First-principles data

Na3Sc2IrO6 (C2/m); r2SCAN + spin-orbit coupling; r2SCAN gap with the coupling: 2.58 eV
Na4CoTeO6 (P2/c, monoclinic); r2SCAN+U; mean Bader basin volume (Na): 7.9 Å³; mean Bader basin volume (Co): 9.8 Å³; mean Bader basin volume (Te): 8.8 Å³; mean Bader basin volume (O): 14.8 Å³
HfTiMn2Ir2Al2 (P-4m2, tetragonal); r2SCAN; largest spin moment within a sphere: 3.68 μB; best other order less best altermagnet: -13 meV per magnetic atom
ordered AlSb0.75As0.25 (P-43m, cubic); r2SCAN+rVV10; elastic constant (C11): 93.2 GPa; elastic constant (C12): 45.2 GPa; elastic constant (C44): 44.3 GPa
Na3Sc3GeO8 (R-3m, rhombohedral); r2SCAN; nearest neighbours (Ge–O): 1.94 Å; nearest neighbours (Sc–O): 2.09 Å; nearest neighbours (Na–O): 2.40 Å
Sr2NiIrO6 (P21/c); HSE06; calculated band gap: 2.00 eV
Pt3AlB (R-3c, rhombohedral); r2SCAN; mean Bader basin volume (Pt): 18.9 Å³; mean Bader basin volume (Al): 5.0 Å³; mean Bader basin volume (B): 6.4 Å³
Rb2Hg3Sn2S8 (P21/c, monoclinic); r2SCAN+rVV10; electrons per atom (filled shells, Rb 4p): 6.0; band centre from the valence band top (filled shells, Rb 4p): -9.66 eV; electrons per atom (filled shells, Hg 5d): 9.9; band centre from the valence band top (filled shells, Hg 5d): -6.11 eV; electrons per atom (filled shells, Sn 5s): 1.2; band centre from the valence band top (filled shells, Sn 5s): -8.11 eV